Simulation summary

1. orthorhombic Fe6 Mn1 Pt1 (No. 25): MACE-MPA-0 (machine-learned potential) energy of formation 0.00 eV per atom
2. CePt4 (I4/mmm): GGA-PBEsol energy of formation -0.53 eV per atom
3. Ca2Pt2Cd (Immm): DFT-LDA (remark: doubtful: it includes the strain energy of another functional's geometry) energy of formation -0.83 eV per atom
4. Nb2Ru4TiAl (P4/mmm), 1 + 1 superlattice: PET-OMat-S (machine-learned potential) energy of formation -0.52 eV per atom
5. monoclinic C2 Cs1 N2 Rb1 (No. 6), superlattice with 1/1 periodicity: HSE06 hybrid DFT energy of formation -0.28 eV per atom
6. orthorhombic Ag1 Ba1 Bi1 Pd1 Sb1 (No. 28), superlattice with 2/2 periodicity: PET-MAD-S 1.6 (machine-learned potential) energy of formation -0.69 eV per atom
7. HfTaMn2 (P4/mmm): OFR2 (remark: doubtful: it includes the strain energy of another functional's geometry) energy of formation -0.23 eV per atom
8. orthorhombic Ge4 La2 Pd1 Pt1 (No. 38), superlattice with 1/1 periodicity: AM05 (remark: doubtful: it includes the strain energy of another functional's geometry) energy of formation -0.89 eV per atom
9. Eu2HFCl2 (P21/m), 2 + 2 superlattice: SevenNet-0 (machine-learned potential) energy of formation -2.36 eV per atom
10. Pb3Se2I2 (C2/m): GGA-PBEsol energy of formation -0.64 eV per atom
11. triclinic Bi2 Se3 Sn2 Te3 (No. 2), superlattice with 2/2 periodicity: MS-B86bl (remark: doubtful: it includes the strain energy of another functional's geometry) energy of formation -0.22 eV per atom
12. triclinic Br4 Cl4 Ti1 Zr1 (No. 2), superlattice with 2/2 periodicity: rev-vdW-DF2 energy of formation -1.72 eV per atom